Calculated properties

* Mo [Im-3m], W-C pair (W on Mo's site and interstitial C), 108-site supercell, 2.18 Å apart, sharing 4 host neighbours, C beside 5 Mo: DFT-r2SCAN shortest carbon-molybdenum distance 1.95 Å
* cubic trimolybdenum silicide (Mo₃Si) [Pm3̄n], Cᵢ migration, at the highest-energy saddle point for 3D diffusion, C coordinated by 4 Mo and 1 Si: DFT-r2SCAN shortest carbon-molybdenum distance 1.92 Å, shortest carbon-silicon distance 1.96 Å, distance from C to the nearest ideal Mo lattice site 1.57 Å, C jump distance 0.99 Å